Calculated properties

[rVV10] TiSnPtS₆ (titanium tin platinum sulfide) (space group #8), ultrathin sheet, 2 layers (remark: doubtful): EA = 5.43 eV
[DFT (LDA)] Zr-Pt-Pd-Ga compound Zr₂PtPdGa₂ (space group #187): density of states within about 0.2 eV of the Fermi energy = 0.619 states/eV per atom
[DFT-r2SCAN] Ru-Ir compound RuIr₄ (space group #166), (101̄1) face, 4.7 Å film: density of states within about 0.2 eV of the Fermi energy = 1.375 states/eV per atom
[r2SCAN+SOC] Rh-Cu compound RhCu₈ (space group #139): density of states within about 0.4 eV of the Fermi energy = 0.439 states/eV per atom
[r2SCAN+SOC] Nb-W-Mo compound Nb₂W₃Mo₄ (space group #164), (112̄0) face, 6.7 Å film: density of states within about 0.2 eV of the Fermi energy = 0.879 states/eV per atom
[PBEsol+D3] M-carbon (C) (space group C2/m), neutral C vacancy (site 3 of 4), 32-atom cell, from the pure elements (remark: doubtful: it includes the strain energy of another functional's geometry): formation enthalpy = 6.09 eV
[DFT-HSE06] ThRh4B4 (space group P42/nmc), Ba substituting for Th, 1 in 4: density of states within about 0.4 eV of the Fermi energy = 0.327 states/eV per atom
[DFT-PBEsol] CoPdSb₂ (cobalt palladium antimonide) (space group #164): length of lattice vector a = 3.951 Å, c = 5.343 Å
[PET-OMat-S (machine-learned potential)] RbKMgH4 (space group I4mm), neutral Rb-on-K antisite, 63-atom cell, from the pure elements: formation enthalpy = 0.07 eV
[DFT-r2SCAN] CdHg2Zn3S6 (space group P3m1), B substituting for Zn (site 2 of 3), 1 in 9 (remark: doubtful): energy of substitution = 3.49 eV
[DFT-r2SCAN] Ti-Sn compound Ti₃Sn (space group #221), Rh_{Ti} defect, 1 in 24: density of states within about 0.4 eV of the Fermi energy = 1.321 states/eV per atom
[DFT-HSE06] V-Cr compound V₂Cr₃ (space group #139): density of states within about 0.4 eV of the Fermi energy = 0.558 states/eV per atom